Calculated properties

compound; symmetry; system; functional; remark; net spin moment of the cell [μB]; largest spin moment on one atom [μB]
TiSiC2; #160; vanadium dopant on a Ti site (site 2 of 2), sublattice concentration 1/8; PBEsol; doubtful; 0.245; 0.036